Mg3Zn2Ga (P4/mmm); r2SCAN; real part of the dielectric function at 633 nm -24; ε$_2$ at 633 nm 6.7
Cu$_3$Y (Pmmn); r2SCAN; real part of the dielectric function at 633 nm -12; ε$_2$ at 633 nm 11
Zn$_5$Ni$_6$V (Cmmm); r2SCAN; real part of the dielectric function at 633 nm -6.3; ε$_2$ at 633 nm 28
Ga$_3$Pd$_2$La$_3$ (P$\bar{6}$2m); r2SCAN; real part of the dielectric function at 633 nm -9.0; ε$_2$ at 633 nm 17
In$_3$AuSr (I4mm); r2SCAN; real part of the dielectric function at 633 nm -6.5; ε$_2$ at 633 nm 20
Pt$_9$Y$_2$Ca (R$\bar{3}$m); r2SCAN; real part of the dielectric function at 633 nm -7.2; ε$_2$ at 633 nm 24
Rh$_2$NbSc (P4/mmm); r2SCAN; real part of the dielectric function at 633 nm -3.8; ε$_2$ at 633 nm 24
ordered MgTa$_{0.5}$Nb$_{0.5}$N$_2$ (P2/m); r2SCAN; real part of the dielectric function at 633 nm 1.3; ε$_2$ at 633 nm 0.76
ZnCuCa$_2$ (P4/mmm); r2SCAN; real part of the dielectric function at 633 nm -5.8; ε$_2$ at 633 nm 5.2
AlPd$_3$Ca$_2$ (R$\bar{3}$m); r2SCAN; real part of the dielectric function at 633 nm -11; ε$_2$ at 633 nm 13
HgBaK$_2$As$_2$ (Pmc2$_1$); r2SCAN+rVV10; real part of the dielectric function at 633 nm 9.5; ε$_2$ at 633 nm 11
Cu$_4$Zr$_3$Ge$_2$ (P$\bar{6}$2m); r2SCAN; real part of the dielectric function at 633 nm 7.4; ε$_2$ at 633 nm 23
AlIr$_2$Mg$_3$Y$_3$ (P$\bar{6}$2m); r2SCAN; real part of the dielectric function at 633 nm -7.1; ε$_2$ at 633 nm 22
Zr2P (Pnma); r2SCAN; real part of the dielectric function at 633 nm 0.98; ε$_2$ at 633 nm 20
In$_2$Zn$_2$F$_7$ (C2/m); r2SCAN; real part of the dielectric function at 633 nm 2.9; ε$_2$ at 633 nm 0.31
Al$_7$Cu$_4$Y$_3$ (C2/m); r2SCAN; real part of the dielectric function at 633 nm -4.9; ε$_2$ at 633 nm 20
Zn$_2$Mg$_2$Sc$_3$ (C2/m); r2SCAN; real part of the dielectric function at 633 nm -2.4; ε$_2$ at 633 nm 17
VTiGeN (P$\bar{3}$m1); r2SCAN; real part of the dielectric function at 633 nm -1.5; ε$_2$ at 633 nm 22
SnTi$_4$PN$_2$ (P$\bar{6}$m2); r2SCAN; real part of the dielectric function at 633 nm -1.6; ε$_2$ at 633 nm 20
Mg$_4$ScLa$_3$ (P4/mmm); r2SCAN; real part of the dielectric function at 633 nm -9.4; ε$_2$ at 633 nm 17
Ni$_5$Ce (P6/mmm); r2SCAN; real part of the dielectric function at 633 nm -7.1; ε$_2$ at 633 nm 26
Ag$_5$F (Cm); r2SCAN; real part of the dielectric function at 633 nm -7.4; ε$_2$ at 633 nm 5.7
ZnAu$_5$Mg (P4/mmm); r2SCAN; real part of the dielectric function at 633 nm -20; ε$_2$ at 633 nm 7.2
scandium monocarbide (Pnma); r2SCAN; real part of the dielectric function at 633 nm 5.0; ε$_2$ at 633 nm 7.0
Bi$_8$Pt$_3$Ca$_4$ (P$\bar{4}$m2); r2SCAN+rVV10; real part of the dielectric function at 633 nm -13; ε$_2$ at 633 nm 8.7
Ba4Au3Ge (Pmm2); r2SCAN; real part of the dielectric function at 633 nm -1.6; ε$_2$ at 633 nm 11
MoRu3 (P63/mmc); r2SCAN; real part of the dielectric function at 633 nm 6.0; ε$_2$ at 633 nm 43
W$_3$Ti$_3$B$_4$ (Amm2); r2SCAN; real part of the dielectric function at 633 nm 7.4; ε$_2$ at 633 nm 25
NdFe4P12 (Im-3); r2SCAN; real part of the dielectric function at 633 nm 24; ε$_2$ at 633 nm 14
La$_4$GeP$_2$S (P2/m); r2SCAN+rVV10; real part of the dielectric function at 633 nm 5.3; ε$_2$ at 633 nm 7.8
CuNi$_3$ (Pmmm); r2SCAN; real part of the dielectric function at 633 nm -13; ε$_2$ at 633 nm 17
TaInSe$_4$ (C2/m); r2SCAN+rVV10; real part of the dielectric function at 633 nm 6.9; ε$_2$ at 633 nm 15